{"formula": "bare Ru(0001)", "case": "reaction Ru(dmbd)(CO)3 → Ru(dmbd)(CO)2* + CO* (Ru(dmbd)(CO)3 = tricarbonyl(2,3-dimethylbutadiene)ruthenium) at a full inhibitor layer of (dimethylamino)trimethylsilane (bound by SiMe3(NMe2) → SiC5H14N* + ½ H2; 1.9 per nm²), 1.57 nm² cell", "xc": "rev-vdW-DF2//r²SCAN+rVV10", "remark": "not checked against measurements; the inhibitors move aside, over an unknown barrier", "ΔE_rxn (separated reactants → adsorbed products) [eV]": -1.70}
{"formula": "surface reaction (CH3)3CNH(ads) + O(ads) → (CH3)3CN(ads) + OH(ads) on Mo(110)", "xc": "rev-vdW-DF2", "remark": "not checked against measurements", "reaction energy E_rxn, non-interacting separate adsorbates [eV]": 0.00}